Task: estimate the LAK ΔSCF on r²SCAN geometries result for a Ga atom (with a share of the trapped electrons; neighbours O at 1.84, 1.89 and 1.98 Å; nearest metal Zn at 2.45 Å; 2.1 Å from the defect) at an O vacancy (charge 0; the missing O was bonded to 1 In, 1 Ga and 2 Zn; nearest metals Zn at 1.8 Å, Ga at 2.1 Å, In at 2.5 Å, Zn at 2.6 Å and Zn at 2.9 Å) in amorphous In-Ga-Zn-O (In:Ga:Zn = 1:1:2) (remark: not checked against measurements; a learned potential made the glass).
Answer: Ga 2p core-level binding energy shift relative to the Ga average in the defect-free film -0.80 eV

Q: What does r²SCAN on r²SCAN+rVV10 geometries give for the reaction B-O + H2 → B-H + H-O of one molecule with one B-O bond in BPSG with an atomic ratio B:P:Si = 3:2:14 (modeled as Si28B6P4O75) (single site chosen for a low-energy product: bond length 1.36 Å, B under attack bound to 3 O, departing O bound to 1 B and 1 Si with a bond angle of 149°) (remark: the same calculation in r2SCAN+rVV10 missed its lab check on reaction energies; the glass is a bond-switching model; other bonds change too)?
A: The energy change on reaction, starting from the free gas and the gas-free glass (negative when favoured) is 0.48 eV.

Q: What does transition-state theory on optB88-vdW//r²SCAN+rVV10 give for the reaction Ru(PhEt)(Et-chd) → Ru(PhEt)* + Et-chd (Ru(PhEt)(Et-chd) = (1-ethyl-1,4-cyclohexadiene)(ethylbenzene)ruthenium) at a full inhibitor layer of bis(dimethylamino)dimethylsilane (bound by SiMe2(NMe2)2 + H* → SiC4H12N* + C2H7N; 0.7 per nm²) on methylated amorphous SiO2 with 2.8 × 10¹⁴ Si-CH3/cm² and 1.4 × 10¹⁴ OH/cm² (SiOCH model) (lateral cell area 1.45 nm², under 10 Pa of gas) (remark: not checked against measurements; a spectator ligand has slipped on or left its metal; no saddle was found; one patch of a glass that a learned potential made; the products lie above the transition state; the slab may have a lower form; with estimated vibrations)?
A: The log10 of the site-normalized net reaction rate in s⁻¹ at 150 °C, with competing channels neglected is -36.4, the log10 of the site-normalized net reaction rate in s⁻¹ at 250 °C, with competing channels neglected is -29.4 and the log10 of the site-normalized net reaction rate in s⁻¹ at 350 °C, with competing channels neglected is -24.7.

Task: estimate the HSE06 on r²SCAN geometries result for an O atom (neighbours Zn at 1.93 Å (which has 5 O), Zn at 1.97 Å (4 O), In at 2.13 Å (5 O), In at 2.17 Å (6 O); 2.39 Å from the defect) at interstitial H (charge 0; as H on metal; nearest metals Zn at 1.7 Å, In at 1.9 Å, In at 2.8 Å, Zn at 2.9 Å and Zn at 3.0 Å) in amorphous In-Ga-Zn-O (In:Ga:Zn = 3:1:2) (remark: a learned potential made the glass; the structure isn't a minimum in HSE06; this form is never the stable one in HSE06).
Answer: ¹⁷O isotropic hfcc -24.7 MHz, smallest-magnitude principal value of the ¹⁷O hyperfine tensor -0.3 MHz, principal value of A(¹⁷O) with the second-largest magnitude -0.6 MHz and ¹⁷O hyperfine principal value (largest in magnitude) -73.4 MHz

Task: estimate the HSE06 ΔSCF result for an O atom (bonded to 1 Si at 1.66 Å and 1 Al at 1.71 Å with an angle of 145°; 1.2 Å into the amorphous Al2SiO5 from the interface at the N face (000-1) of GaN) in a stack of Al2SiO5 on (0001) GaN (remark: atoms' shifts narrowly missed their lab check; one small model of the interface).
Answer: O 1s CLS vs. mean BE inside a-Al2SiO5 -0.81 eV

Q: What does ωB97M(2)//PBE0-D3(BJ) give for the gas-phase reaction OsCp2 + H2O → OsCp(OH) + CpH (remark: not checked against measurements; the saddle lies below the separated products; the barrier from the reactants' complex may be much higher)?
A: The one-step activation enthalpy at 298 K relative to the separated reactants is 225.8 kJ mol⁻¹.

Task: estimate the PBEsol on rescaled r²SCAN geometries result for a free-standing 1.07 nm thick (001) film of TiSi2 (space group Fddd) (lattice parameters ordered a < b < c, thickness 5 atomic layers, top face covered with an ordered layer of adsorbed fluorine at 5.1 atoms/nm², [1-10] transport at 300 K) (remark: not checked against measurements; for the clean film: functionals differ widely on its moments).
Answer: ballistic conductance ratio G/G_clean (same crystallographic direction) 0.911

Q: What does PBEsol on r²SCAN geometries give for vacancy-assisted Zn migration in AlRu (space group Pm-3m) (Ru sublattice, paired with V_Ru, rich limits at the elemental references or the onset of spontaneous vacancy formation, other compounds not considered) (remark: the same calculation in r2SCAN missed its lab check; an upper bound; diffusion in real samples may be far faster)?
A: The Ea for diffusion, equilibrium cv, Ru-rich is 4.04 eV and the Ea for diffusion, equilibrium cv, Al-rich is 2.78 eV.

Task: estimate the HSE06 ΔSCF on r²SCAN geometries result for As on Si's site next to a vacancy of C in 4H-SiC (space group P63mc) (4H polytype, charge +1, on the C site with 4 Si at 1.88 to 1.90 Å and the Si site with 4 C at 1.89 to 1.90 Å, atom: Si with 3 C at 1.85 to 1.89 Å, 1.9 Å from the defect) (remark: such values missed their lab check; the frozen core may make Si's shifts 10 to 20% too large).
Answer: silicon 2p core-electron binding energy minus its value at the same site in the defect-free lattice 0.31 eV and Si 2p core-level binding energy shift relative to the average over Si sites in the perfect crystal 0.29 eV

Task: estimate the r²SCAN+SOC result for Sn2PdLa (space group Cmcm) (relaxed using the r2SCAN functional, a the shortest axis and b the longest).
Answer: ballistic conductance per unit area across the (001) plane 0.449 ×10¹⁵ S/m², ballistic conductance per unit area across the (100) plane 0.420 ×10¹⁵ S/m², ballistic conductance per unit area across the (010) plane 0.268 ×10¹⁵ S/m², ballistic conductance per unit area across the (110) plane 0.416 ×10¹⁵ S/m², ballistic conductance per unit area across the (101) plane 0.423 ×10¹⁵ S/m² and ballistic conductance per unit area across the (011) plane 0.442 ×10¹⁵ S/m²

Task: estimate the r²SCAN+rVV10 result for a shorted capacitor of tetragonal (P4mm) PbTiO3 (001) between SrO-ended SrRuO3(001) electrodes (17 cation planes thick, ending in TiO2, cubic perovskite SrRuO3 strained to fit the film, abrupt single-domain model, with Al in place of all the outermost cations at its top interface, polarized toward the top interface, reached by spontaneous reversal from the opposite polarity, planes counted from the interface that the polarization points away from) (remark: not checked against measurements).
Answer: PDOS of cation plane 7 at the Fermi level 2.6e-06 per eV per cation, PDOS of cation plane 8 at the Fermi level 5.3e-06 per eV per cation, PDOS of cation plane 9 at the Fermi level 5.1e-07 per eV per cation, PDOS of cation plane 10 at the Fermi level 1.1e-06 per eV per cation, PDOS of cation plane 11 at the Fermi level 1e-06 per eV per cation and PDOS of cation plane 12 at the Fermi level 2.5e-06 per eV per cation

Q: What does ωB97M-V/SMD//B3LYP-D4 give for hydrolytic cleavage of the boron–oxygen bond of the B2O3 model compound B(OH)2-OB(OH)2 facilitated by aqueous H3PO4 (3 additional explicit H₂O, etchant at 1 mol L⁻¹, associative reaction path) (remark: this method missed its lab check)?
A: The ΔG(separated reactants → reactant complex) at 25 °C is 17.3 kJ mol⁻¹, the G(TS1) − G(separated reactants) for B–O formation at 25 °C is 43.3 kJ mol⁻¹, the relative Gibbs energy of the intermediate adduct (25 °C, separated reactants taken as zero) is 33.8 kJ mol⁻¹, the relative Gibbs energy of TS2 at 25 °C (B-O cleavage and 2 H transfers, separated reactants set to zero) is 44.1 kJ mol⁻¹ and the ΔG of the product complex vs. separated reactants (25 °C) is 11.0 kJ mol⁻¹.

Q: What does PBE0-D3(BJ)/SMD//B3LYP-D4 give for the aqueous etch step in which F⁻ breaks the Si-O bond of Si(OH)2F-OH (3 additional explicit H₂O, etchant at 1 mol L⁻¹, associative reaction path) (remark: this method missed its lab check; the change with temperature is unreliable)?
A: The log10 of the Eyring rate constant per bond (s⁻¹) at 80 °C and 1 M etchant is 0.4.

Task: estimate the r²SCAN result for an O atom (bonded to 1 In and 3 Zn; 3.80 Å from the defect) at interstitial H (charge -1; as a hydroxyl; nearest metals Zn at 2.4 Å, Ga at 2.4 Å, Zn at 2.7 Å, In at 3.1 Å and In at 3.3 Å) in glassy InGaZnO4 (remark: not checked against measurements; a learned potential made the glass; metals trap two of the electrons, and in HSE06 such forms are almost never as stable as charge +1; includes a lasting rearrangement of the glass; without the cell's charged background, about 0.2 eV higher per unit of positive charge; with the core hole its sign may differ).
Answer: O 1s BE shift (initial state only) vs. mean O BE of the defect-free film -0.19 eV and O 1s binding energy shift without final-state effects, relative to the same atom in the absence of the defect -0.08 eV

Q: What does TASK give for O vacancy with added N near the amorphous HfO2/amorphous InGa3Zn2O8 interface (a-HfO2 side of interface 1, d = 5.8 Å) (remark: one site in one model; a metastable level in HSE06; the same calculation in HSE06 missed its lab check)?
A: The (0/-1) charge transition level above the a-InGa3Zn2O8 VBM is 1.70 eV.

Task: estimate the r²SCAN+rVV10 result for TiF4 on an initially clean (110) surface of NiAl (molecularly adsorbed at 1.08 per nm²) (remark: this method missed its lab check).
Answer: E_slab+ads − E_slab − E_ads,free -1.52 eV

Q: What does DFT-LDA give for t-phase ZrO2 (P42/nmc) with 3.12% Ba (cation-site basis) and 1.56% compensating O vacancies (O-site basis) (epitaxially strained to the (111) plane of the polar phase at 0% biaxial strain, in its own lowest-energy orientation, single Zr31BaO63 SQS) (remark: the same calculation in r2SCAN+rVV10 missed its lab check)?
A: The total energy difference with respect to the Pca2_1 ferroelectric film is 12.3 meV per formula unit.

Q: What does r²SCAN+rVV10 give for the reaction O-ZnEt* + H2O → O-Zn(OH)* + C2H6 (co-reactant's ligand exchange; following O-H* + ZnEt2 → O-ZnEt* + C2H6; the grafted Zn is bonded to one O and one OH of the surface) on hydroxylated bixbyite In2O3(111), with 3.4 bridging OH per nm² (1.78 nm² cell)?
A: The qB(reacting Zn, TS) is 1.21 e, the qB(reacting C, TS) is -0.36 e, the qB(reacting O, TS) is -1.21 e and the qB(reacting H, TS) is 0.39 e.

Task: estimate the HSE06 on r²SCAN+rVV10 geometries result for an anatase TiO2 supercell of 8 formula units with 1 Ta substituting for Ti and 1 N for O (most stable configuration found, cell and ions fully relaxed, Cm symmetry) (remark: not checked against measurements).
Answer: theoretical energy band gap 2.8 eV

Task: estimate the r²SCAN with HSE06 band edges result for the P_N defect in AlN.
Answer: 0–0 transition energy for electron capture starting from charge state +1 4.45 eV, lattice reorganization energy λ (e⁻ capture, initial q = +1) 0.70 eV, avg. phonon energy (e⁻ capture at q = +1) 73 meV, lower bound on the Huang–Rhys factor S for electron capture in charge state +1 9.6, classical nonradiative multiphonon (NMP) barrier for electron capture in charge state +1 5.04 eV and free-to-bound emission linewidth at 300 K (electron capture in charge state +1) 0.56 eV

Task: estimate the r²SCAN on r²SCAN+rVV10 geometries result for a slab model of the monoclinic HfO2 (-111) surface (P21/c, free-standing, 6 cation layers) (bare, doped with 1 Si for Hf per 44 Å² cell, dopants in the outermost cation layer) (remark: not checked against measurements).
Answer: ΔE_sol (reactant α-cristobalite, product m-HfO2) 1.111 eV per Si and vacuum-level offset of the doped film minus that of the undoped film (dopant-side face relative to the opposite face) 0.77 eV

Task: estimate the r²SCAN+rVV10//rev-vdW-DF2 result for the elementary step RhCl(CO)2* → RhCl(CO)* + CO* on Rh(111) at an Cl precoverage of 6.0 nm⁻² (in-plane cell area 1.01 nm²) (remark: the same calculation in rev-vdW-DF2 missed its lab check on clean surfaces' barriers; an adsorbed state may be short-lived; the slab's lower magnetic state isn't used).
Answer: barrier height from the adsorbed reactant to the transition state 0.51 eV

Q: What does LDA on r²SCAN+rVV10 geometries give for (001)-oriented polar orthorhombic HfO2 (space group Pca2_1) between short-circuited (0001)-oriented rhenium electrodes (monodomain layer 8 cation planes thick, abrupt junctions, hcp Re strained to be commensurate with it, P taken as the difference from cubic fluorite) (remark: the same calculation in r2SCAN+rVV10 missed its lab check; the electrode is strained by up to 5.3%; includes any change in the interface's bonding)?
A: The electron barrier change ΔΦn upon polarization switching (away from the electrode minus toward it) is -0.95 eV.

Q: What does rev-vdW-DF2 with spin-orbit coupling give for an α-In2Se3 homobilayer in the AcBbA BcCaB configuration with both tetrahedrally coordinated sides at the interface (-2% equibiaxial strain, bottom-up stacking notation, uppercase anions) (remark: not checked against measurements; a layer's own planes slip at some shifts, so it may keep its form only by symmetry)?
A: The theoretical energy band gap is 0.4 eV.

Task: estimate the r²SCAN+rVV10 result for the rearranged hydroxylated hexagonal La2O3(0001) surface with OH groups, after substitution of Cl for 7.5 OH per nm² (surface area of 1.20 nm² per cell) (remark: a rebuilt layer, which a real surface needn't reach; from a provisional projection).
Answer: ICOHP_avg,before of retained La–O back bonds for surface La that ends up bonded to 3 added Cl -3.31 eV and avg. ICOHP (La–O back bonds, intact), after modification, surface La bound to 3 added Cl -3.19 eV

Q: What does r²SCAN give for an O atom (bonded to 3 In and 1 Zn; 2.68 Å from the defect) at interstitial H (charge -1; as a hydroxyl; nearest metals In at 2.3 Å, Zn at 2.3 Å, In at 2.4 Å, In at 2.5 Å and In at 2.9 Å) in amorphous InZnO_x (In/Zn = 2/1) (remark: such values missed their lab check; a learned potential made the glass; it may ionize in a larger cell; metals trap two of the electrons, and in HSE06 such forms are almost never as stable as charge +1; includes a lasting rearrangement of the glass)?
A: The ¹⁷O quadrupole coupling C_Q (eQV_zz/h) is 2.87 MHz and the EFG asymmetry parameter η is 0.85.

Q: What does r²SCAN+rVV10 give for the Co_In defect in InSb?
A: The nearest-neighbour Co–Sb distance, charge state -1 is 2.56 angstrom and the off-center distance of the Co dopant, charge state -1 is 0.10 angstrom.

Task: estimate the r²SCAN+rVV10//rev-vdW-DF2 result for BH3 adsorbed on Mo(110) (remark: the same calculation in rev-vdW-DF2 missed its lab check).
Answer: chemisorption or physisorption energy (negative if bound) -3.18 eV

Q: What does r²SCAN on r²SCAN+rVV10 geometries give for a C atom (bonded to 3 H and C; one of 3 alike) of intact adsorbed AlEt3 on Ru(0001) slab with an ordered (2×2) overlayer of O adatoms in threefold hcp positions (¼ monolayer) (areal coverage of 0.99 per square nanometer)?
A: The ground-state q_Bader(C) is -0.04 e, the C Bader charge (core-hole state, incl. hole charge) is -1.09 e and the core-hole-induced increase in the adsorbate's Bader electron count (overestimates CT) is 0.42.

Q: What does r²SCAN on HSE06 geometries give for C_O-v_O in monoclinic HfO2 (space group P21/c) (charge +1, spin 1/2, on the O site with 4 Hf at a mean 2.20 Å and the O site with 3 Hf at a mean 2.08 Å, about C1 symmetry, nucleus: O with 4 Hf at 2.14 to 2.26 Å, 2.59 Å from the atom with the most spin) (remark: this charge is never the stable one; in a test radical the isotropic part was over 25% off the all-electron value)?
A: The isotropic part of the ¹⁷O hyperfine tensor is -31.7 MHz and the b(¹⁷O) in A∥ = a + 2b is -10.2 MHz.

Q: What does rev-vdW-DF2 give for solid Sn(C5H11)2Cl2 (C5H11 has SMILES [CH2-]CCCC) (molecular crystal, space group P212121, 4 formula units per primitive cell, an ordered model of a disordered crystal)?
A: The density ρ is 1.590 g/cm³, the shortest of the three unit-cell edge lengths is 6.522 angstrom, the second-smallest lattice parameter, median(a, b, c) is 8.714 angstrom and the largest unit cell dimension is 24.389 angstrom.

Q: What does PBE0-D3(BJ)//ωB97X-D3(BJ) give for the gas-phase dissociation WF6(PMe3) → WF5(PMe3) + F (remark: not checked against measurements)?
A: The BDE(0 K) is 3.91 eV.